Calculated properties

MnFeZrSi2 [I-4m2, no. 119]
functional: r2SCAN
lattice constant a: 3.700 Å
lattice constant c: 10.53 Å

La2Ir3CuAl4 [C222, no. 21], point defect Ga(Al) (site 2 of 3), 1 in every 12 substituted
functional: PBEsol
lattice constant a: 5.718 Å
lattice constant b: 6.254 Å
lattice constant c: 10.32 Å
mean distance from the doped site to its 4 nearest neighbours: 2.546 Å
change in volume per atom: -0.067 %

V8Al [I4/mmm]
functional: MACE-MPA-0 (machine-learned potential)
lowest optical phonon at the zone centre (negative if imaginary): 127.5 cm⁻¹

Ni8PtSi3 [P-1, no. 2], pair arrangement: intermediate
functional: HSE06
density of states within about 0.4 eV of the Fermi level: 0.368 states/eV per atom